When carbon adatom on a free-standing trigonal-prismatic (2H) MoTe2 monolayer is calculated with HSE06 (remark: the same atoms are lower as another defect; such sites, shapes and spins missed their lab check), the C atom height h relative to the outer atomic plane of the sheet at charge -1 is 0.00 Å, the atomic charge of C by Bader partitioning, total charge -1 is -1.26 e, the shortest C–Mo interatomic distance at charge -2 is 2.08 Å and the atomic charge of C by Bader partitioning, total charge -2 is -1.26 e.
We ran r2SCAN+rVV10 on wurtzite Ga0.75Sc0.25N with Lu on 4.17% of the cation sites (stress-free, one quasi-random Ga34Sc12Lu2N48 cell, single domain) (remark: not checked against measurements) and found that its stiffness tensor element c11 is 290 GPa, its stiffness tensor element c12 is 142 GPa, its stiffness tensor element c13 is 122 GPa, its stiffness tensor element c33 is 249 GPa and its stiffness tensor element c44 is 78 GPa.
When the etch step *PtF3 + *F → PtF4(g) (the Pt is an adatom, and takes F from the terrace) on Pt(111) whose terrace holds 0.9 F atoms per nm² (surface area of 1.07 nm² per cell) is calculated with r2SCAN+rVV10 (remark: not checked against measurements; its electronic state is in doubt; the open-shell product is less sure), the overall reaction energy to the desorbed products is 3.12 eV and the desorption energy of the product molecule is 3.23 eV.
We ran a mean-field microkinetic model on rev-vdW-DF2 (worse than guessing on published processes) on thermal ALD of Ru on Ru(0001) from Ru(dmpd)2, then HCOOH (doses: 10 Pa for 2 s then 100 Pa for 10 s, with 5 s purges, dmpd: 2,4-dimethylpentadienyl) (remark: this model missed its lab check; the model has no sink for the precursor's carbon, so any that stays limits growth; rests on which adsorbates are assumed to crowd each other; the precursor may go on decomposing, so the real window may end far lower; the film may be impure) and found that its lower bound of the atomic layer deposition temperature window, scanned over 50–400 °C is 375 °C.
When P migration by the vacancy mechanism in wurtzite AlN [P63mc] (path: the lowest for long-range travel within one plane, on N's site, paired with a vacancy of N, charge +1) is calculated with DD-r2SCAN (remark: a rival form or path lies close; not checked against measurements), the migration volume (positive if pressure raises the barrier) is 4.8 Å3, the dE_m/dε for in-plane biaxial strain, (001) plane (ε > 0 in tension) is -24 meV/%, the lower limit over orientations of the slope of hopping barrier versus tensile strain, uniaxial loading along [100] is -51 meV/% and the highest change in migration barrier per unit tensile strain over all orientations, uniaxial stress along [100] is 55 meV/%.
We ran PBEsol on r2SCAN geometries on substitutional sodium on an titanium site in a-TiN (arithmetic mean over sites) (remark: not checked against measurements; a learned potential made the glass) and found that its E_sub (vs. bulk Na and bulk Ti) is 2.78 eV.
When gaseous GeHMe2⁺ (singlet, cation of: hydridodimethylgermanium) is calculated with ωB97X-D3(BJ), the Ge–H interatomic distance (central atom to ligand) is 1.526 Å, the Ge–C interatomic distance (central atom to ligand) is 1.904 Å, the C-Ge-C bond angle is 124 degrees and the θ(C–Ge–H) is 118 degrees.
When the gas-phase reaction Se(NiPr2)2 → SeH(NiPr2) + iPrN=CMe2 is calculated with transition-state theory on ωB97M-V//PBE0-D3(BJ) (remark: not checked against measurements; unsure, as CCSD(T) disagrees), the log10 k∞ (s⁻¹) at 200 °C is -7.7, the log10 k∞ (s⁻¹) at 300 °C is -4.0 and the log10 k∞ (s⁻¹) at 400 °C is -1.4.
We ran HISS on a-Ga-Zn-O (Ga:Zn = 1:1) containing an F_i defect (site of a twofold-coordinated fluoride anion at charge -1, F–Ga and F–Zn distances of 1.87 and 2.15 Å respectively, Fermi energy at the conduction band edge, with respect to ½F2) (remark: a learned potential made the glass; not checked against measurements; one site in one model) and found that its energy of formation for charge state -1 is -4.64 eV.
When a C atom (bonded to 3 F and C; one of 2 alike) of intact adsorbed hexafluoroacetylacetone (enol) on bare alpha-Al2O3 (0001) (surface coverage 0.73 nm⁻²) is calculated with PBEsol ΔSCF on r2SCAN+rVV10 geometries (remark: not checked against measurements; at best metastable, as a reacted form is lower; a bond of the surface opens; less sure, as electrons probably drifted into a level that the hole pulls down), the C 1s core-level shift with respect to the C atom of gaseous hexafluoroacetylacetone that is bonded to 3 F and C and lies 1.32, 1.34, 1.35 and 1.54 Å from its heavy neighbours is -0.82 eV.
We ran r2SCAN+rVV10 on the reaction O-H* + Ru(EtCp)(dmpd) → O-Ru(dmpd)* + EtCpH (first ligand exchange; dmpd = 2,4-dimethylpentadienyl) on α-cristobalite SiO2(101) with 4.9 single Si-OH groups per nm² (A = 1.63 nm² per surface cell) and found that its Ru-O internuclear distance across the new bond in the optimized product structure is 1.97 Å.
We ran harmonic transition-state theory on optB88-vdW//rev-vdW-DF2 on SiCl3CH3(ads) → SiCl2CH3(ads) + Cl(ads) on Si-terminated TaSi2(10-12) (remark: the same calculation in rev-vdW-DF2 missed its lab check on barriers) and found that its log₁₀ of the forward rate constant kf (s⁻¹) at 200 °C is 5.5, its log₁₀ of the forward rate constant kf (s⁻¹) at 300 °C is 6.7, its log₁₀ of the forward rate constant kf (s⁻¹) at 400 °C is 7.5, its log10(k_rev/s⁻¹) at 300 °C, per site at unit coverages is 0.9 and its log₁₀ of the surface reaction probability per collision from the gas phase at 300 °C is -5.1.